First-principles data

## Lu5Ru2O12 (C2/m, no. 12)
HSE06 results
calculated direct band gap: 1.47 eV

## KBS2O8 (P4/ncc, no. 130), T/K = 600
r2SCAN results
4ph percentage of the scattering rate of heat-carrying modes: 17
wave-like tunneling share of κL in percent: 25

## Co2ZnGa5 (P42/m, no. 84)
r2SCAN + SOC results
magnetocrystalline anisotropy constant: -0.10 MJ/m³
anisotropy energy E_ani: -0.040 meV per magnetic atom

## FeTaO4 (P2/c, no. 13)
r2SCAN + SOC results
m_orb(Fe) for M ∥ [−0.60 0 1]: 0.015 μ_B
Fe orbital magnetic moment (spin quantization axis along b): 0.014 μ_B

## Nb5Cr4Fe (P4/mmm, no. 123)
r2SCAN results
average spin moment per Fe atom including induced moments: 1.4 μ_B

## YTiCo2 (P4/mmm)
r2SCAN + SOC results
magnetocrystalline anisotropy constant: -0.52 MJ/m³
anisotropy energy E_ani: -0.10 meV per magnetic atom

## Rb3KAu2Sb2 (Pm, no. 6)
r2SCAN+rVV10 results
gold electric field gradient (Vzz): -49.5 ×10²¹ V/m²
ηQ(Au): 0.04

## KCu2TiCl8 (P-1, no. 2)
r2SCAN+U+rVV10 results
Néel temperature: 11 K

## Mg2NiH4 (C2/c), at 300 K
r2SCAN results
heat-capacity-weighted phonon–phonon linewidth in per cent of frequency: 5.6

## Ba2MgBiSb (Cmc21, no. 36), antisite Bi on the Sb sublattice, under the most favorable growth conditions for the defect
r2SCAN+rVV10 with HSE06 band edges results
formation energy ΔEf with the Fermi level at the center of the bandgap: -0.01 eV

## Rb2LiNpCl6 (C2/m, no. 12)
r2SCAN+rVV10 results
net magnetization: 0.17 T

## HfZrO4 (P-4m2), Al on Hf's site, in the growth that favours it most
r2SCAN with HSE06 band edges results
remark: further charges may be stable
formation energy ΔEf with the Fermi level at the center of the bandgap: 0.26 eV

## Cu2MnSnTe3S (Cm, no. 8)
r2SCAN+rVV10 results
rms vibrational amplitude of copper along a single axis at T = 298 K: 0.138 Å
rms vibrational amplitude of manganese along a single axis at T = 298 K: 0.126 Å
rms vibrational amplitude of tin along a single axis at T = 298 K: 0.110 Å
rms vibrational amplitude of tellurium along a single axis at T = 298 K: 0.112 Å
rms vibrational amplitude of sulfur along a single axis at T = 298 K: 0.112 Å

## Mg2NiCr3S8 (R-3m, no. 166)
r2SCAN + SOC results
magnetocrystalline anisotropy constant: -0.024 MJ/m³
anisotropy energy E_ani: -0.0097 meV per magnetic atom

## Mg2VN3 (Cmc21, no. 36), Ni-for-Mg substitution
r2SCAN with HSE06 band edges results
remark: further charges may be stable
(2+/+) CTL above the VBM: 0.15 eV
(0/-) CTL below the CBM: 0.50 eV

## In0.125Al0.6875Ga0.1875As0.5625P0.4375/In0.4375Al0.5625P heterojunction on a (001) GaAs substrate
HSE06 + SOC results
band offset CBM(In0.4375Al0.5625P) − CBM(In0.125Al0.6875Ga0.1875As0.5625P0.4375): -0.007 eV

## Ba2MgGa2P4 (C2/m, no. 12), Gd-for-Ba substitution, under the most favorable growth conditions for the defect
r2SCAN with HSE06 band edges results
formation energy ΔEf with the Fermi level at the center of the bandgap: 1.22 eV

## Bi2Sn5S8 (P-3m1, no. 164), hole transport
HSE06 + SOC results
maximum power factor divided by relaxation time at 300 K: 4.3 ×10¹⁰ W/(m K² s)
maximum power factor divided by relaxation time at 600 K: 12 ×10¹⁰ W/(m K² s)
maximum power factor divided by relaxation time at 900 K: 19 ×10¹⁰ W/(m K² s)

## Zr2TiIn (C2/m, no. 12)
r2SCAN results
θCW: -649 K

## 2H-YCuO2, hole transport
HSE06 + SOC results
900 K Seebeck coefficient when doped to 1e+18 carriers per cubic centimeter: 860 μV/K
900 K Seebeck coefficient when doped to 1e+19 carriers per cubic centimeter: 661 μV/K
900 K Seebeck coefficient when doped to 1e+20 carriers per cubic centimeter: 463 μV/K
900 K Seebeck coefficient when doped to 1e+21 carriers per cubic centimeter: 264 μV/K

## Hf5Ga3 (P63/mcm, no. 193)
r2SCAN results
θCW: 78 K

## Ni2CrS4 (Imma)
r2SCAN + SOC results
magnetocrystalline anisotropy constant: 0.080 MJ/m³
anisotropy energy E_ani: 0.018 meV per magnetic atom
magnetic anisotropy field HK: 0.91 T
magnetic hardness parameter: 1.44
theoretical maximum energy product: 10 kJ/m³

## La4Ga2O9 (P21/c, no. 14), hole transport
HSE06 results
remark: The holes are so heavy that they may hop rather than move in bands, which the calculation assumes
maximum power factor divided by relaxation time at 300 K: 5.2 ×10¹⁰ W/(m K² s)
maximum power factor divided by relaxation time at 600 K: 6.5 ×10¹⁰ W/(m K² s)
maximum power factor divided by relaxation time at 900 K: 6.6 ×10¹⁰ W/(m K² s)

## Pu2C3-type Y2C3 (110) with a tetragonal TaP (001) overlayer
r2SCAN+rVV10 results
remark: the work of separation and contact potential missed their lab checks
work of interfacial separation: 1.76 J/m²
ΔΦ (TaP relative to Y2C3): 1.66 eV